Task: estimate the HSE06 on r2SCAN+rVV10 geometries result for a pair of parallel-oriented MoSi2N4 septuple layers stacked AbBcBbA BcCaCcB from bottom to top (at +4% biaxial strain, sites lettered from the bottom, anions in capitals) (remark: not checked against measurements).
Answer: calculated band gap E_g 1.30 eV

Task: estimate the HSE06 on r2SCAN+rVV10 geometries result for rutile TiO2 with 2 Sc for Ti and 1 Mo for Ti in 16 formula units (lowest arrangement found, stress-free, space group Fmm2) (remark: not checked against measurements; the rutile cell can't hold a distortion that may lower it; functionals give different space groups).
Answer: calculated band gap E_g 3.12 eV

Q: What does rev-vdW-DF2 give for a van der Waals heterobilayer of ZnCl2 (CdI2 structure) on PtS2, antiparallel, in AbC BaC stacking (sites lettered from the bottom, anions in capitals, strained to a common lattice) (remark: not checked against measurements)?
A: The calculated band gap E_g is 1.74 eV.

Q: What does GGA-PBEsol give for the antipolar Pbca phase of ZrO2 with 12.5% Ti substitution on the cation sublattice (clamped to the polar phase's (111) plane at -2% biaxial strain, in its own lowest orientation, one quasi-random Zr28Ti4O64 cell) (remark: not checked against measurements)?
A: The calculated band gap E_g (counting any defect levels) is 3.02 eV.

Q: What does LDA give for monoclinic P21/c HfO2 co-doped with Mg (3.12%) and Ta (6.25%) on the cation sublattice (stress-free, one quasi-random Hf29Ta2MgO64 cell) (remark: not checked against measurements)?
A: The calculated band gap E_g (counting any defect levels) is 3.56 eV.

Task: estimate the DD-PBE0 on r2SCAN+rVV10 geometries result for TiO2 (anatase, 16 f.u.) with Ti partially replaced by 1 Y and 1 V (lowest arrangement found, stress-free, space group P1) (remark: not checked against measurements).
Answer: calculated band gap E_g 3.39 eV

Q: What does HSE give for polar orthorhombic HfO2 (space group Pca2_1) with 6.25% of the cations replaced by La and 3.12% of the anions replaced by H (stress-free, one quasi-random Hf30La2O62H2 cell) (remark: not checked against measurements)?
A: The calculated band gap E_g (counting any defect levels) is 5.82 eV.

Task: estimate the HSE06 on r2SCAN+rVV10 geometries result for Ce:HfO2 in the non-polar Pbcn phase, 12.5% Ce on cation sites (clamped to the polar phase's (111) plane at +2% biaxial strain, in its own lowest orientation, one quasi-random Hf28Ce4O64 cell) (remark: not checked against measurements).
Answer: calculated band gap E_g (counting any defect levels) 3.88 eV